DFT results

Calculations on CsRu(SO4)2 (C2/m) with HSE06 yield a calculated band gap Eg of 2.40 eV. Calculations on RbSeBr3 (P1) with HSE06 yield a calculated band gap Eg of 2.72 eV. With HSE06, we obtain for NH4KI2 (I41/amd) a calculated band gap Eg of 4.72 eV. Calculations on RbPuTe2 (P63/mmc) with HSE06 yield a calculated band gap Eg of 1.40 eV. With HSE06, we obtain for Cs4Pd(PO4)2 (P-1) a calculated band gap Eg of 3.96 eV. Calculations on Cs2NaNdBr6 (Fm-3m) with r²SCAN+rVV10 (remark: 4f levels left out) yield a calculated band gap Eg of 4.58 eV. Calculations on AgSn2GeSe4 (P2/m) with r²SCAN yield a calculated band gap Eg of 0.00 eV. Calculations on C3H2N2O3 (P21/c) with HSE06 yield a calculated band gap Eg of 4.32 eV. Calculations on BaBiTeO6 (P312) with HSE06 yield a calculated band gap Eg of 0.27 eV. Calculations on CaLa4S5 (I4/m) with HSE06 yield a calculated band gap Eg of 0.00 eV. Calculations on AgV4O10 (P1) with HSE06 yield a calculated band gap Eg of 1.50 eV. With HSE06, we obtain for Y6CTe3S2 (C2/m) a calculated band gap Eg of 0.00 eV.